Within r2SCAN, the O-S pair (interstitial O and S off-centre on a vacant Al site) in Al (space group Fm-3m) (108-site supercell, 3.01 Å apart, sharing 2 host neighbours, O beside 4 Al, S beside 5 Al) is found to have an off-center displacement of S of 0.72 Å.